DFT results

HSE06-D3(BJ)//r2SCAN+rVV10 run on Si(100)-(2×1), with one F on each dimer atom, etch step (*Ge)2(*GeF)SiF + HF(g) → (*Ge)(*GeF)SiF2 + *GeH (HF breaking the Si-Ge back bond; Ge in place of three of the site's Si neighbours), 1.18 nm² cell (remark: its k-points omit Γ, so the gap may be too wide) finished: calculated initial thin-slab band gap including surface states = 1.89 eV, energy of the highest occupied state of the initial slab, referenced to vacuum = -7.19 eV, lowest unoccupied level of the slab relative to the vacuum level before reaction = -5.30 eV, calculated transition-state bandgap of the thin slab with surface states = 1.75 eV, calculated gap between the highest occupied and lowest unoccupied levels of the thin slab with adsorbed products, including surface states = 1.98 eV
r2SCAN+rVV10 run on α-quartz SiO2(0001) with 9.7 geminal silanols per nm², etch step (*O)2SiF(OH) + HF(g) → (*O)2SiF2 + H2O(g) (HF replacing OH), 1.44 nm² cell finished: calculated initial thin-slab band gap including surface states = 6.26 eV, calculated transition-state bandgap of the thin slab with surface states = 6.26 eV, calculated electronic band gap of the thin slab model at the end of the step, including surface states, with any evolved gas removed = 6.21 eV
HSE06-D3(BJ)//r2SCAN+rVV10 run on Ge(110) surface with each topmost Ge atom bonded to one H atom, etch step (*Ge)(*GeH)2GeH + HF(g) → (*Ge)(*GeH)2GeF + H2(g) (HF replacing H), 1.36 nm² cell (remark: its k-points omit Γ, so the gap may be too wide) finished: calculated initial thin-slab band gap including surface states = 2.47 eV, energy of the highest occupied state of the initial slab, referenced to vacuum = -5.13 eV, lowest unoccupied level of the slab relative to the vacuum level before reaction = -2.66 eV, calculated transition-state bandgap of the thin slab with surface states = 2.30 eV, calculated electronic band gap of the thin slab model at the end of the step, including surface states, with any evolved gas removed = 2.47 eV, E_HOMO of the reacted slab (E_vac = 0, any gas product removed) = -5.36 eV
HSE06-D3(BJ)//r2SCAN+rVV10 run on amorphous Si3N4 with 4.3 NH2 and 4.3 NH per nm², etch step (*N)3Si(NH2) + HF(g) → (*N)2SiF(NH2) + *NH (HF breaking the Si-N back bond, with a neighbouring group of the surface as the proton's relay), at the Si that starts bonded to N at 1.72, N at 1.75, N at 1.77 and N at 1.77 Å, whose 1.77 Å bond breaks, 1.16 nm² cell (remark: one patch of a glass that a learned potential made; one site of one small amorphous model; the surface is metastable, as it has a lower form) finished: calculated initial thin-slab band gap including surface states = 4.34 eV, energy of the highest occupied state of the initial slab, referenced to vacuum = -5.17 eV, lowest unoccupied level of the slab relative to the vacuum level before reaction = -0.83 eV
r2SCAN+rVV10 run on fluorinated rutile SnO2(110), with 4.7 terminal F and 4.7 bridging F per nm², etch step *SnF + *O + HF(g) + HF(g) → *SnF-F + *O-H + HF(g) (HF splitting its H-F bond over SnF and O, with a second HF as the proton's relay), 1.29 nm² cell (remark: sensitive to the slab's thickness) finished: calculated initial thin-slab band gap including surface states = 2.16 eV
HSE06-D3(BJ)//r2SCAN+rVV10 run on GaN(10-10) with coadsorbed NH2 (one on each surface Ga) and H (one on each surface N), etch step *NH + HCl(g) → Cl (on 1 Ga) + *NH-H (HCl splitting its H-Cl bond), 0.99 nm² cell finished: calculated initial thin-slab band gap including surface states = 3.57 eV, energy of the highest occupied state of the initial slab, referenced to vacuum = -5.74 eV, lowest unoccupied level of the slab relative to the vacuum level before reaction = -2.17 eV, calculated gap between the highest occupied and lowest unoccupied levels of the thin slab with adsorbed products, including surface states = 3.58 eV
HSE06-D3(BJ)//r2SCAN+rVV10 run on silicon (110) passivated with hydrogen except at the sites involved, reaction SiH2CH3* + H* → SiH2* + CH4(g) (elimination from an adsorbed fragment; the group's CH3 leaves with the other site's H) at two bonded surface atoms (Ge-SiH2CH3 and Ge-H), 1.25 nm² cell (remark: its k-points omit Γ, so the gap may be too wide) finished: calculated band gap of the thin slab before the reaction step (surface states included) = 2.48 eV, energy of the slab's highest occupied state with respect to vacuum prior to reaction = -5.35 eV, slab LUMO energy relative to vacuum before the reaction step = -2.87 eV, calculated transition-state bandgap of the thin slab with surface states included = 2.32 eV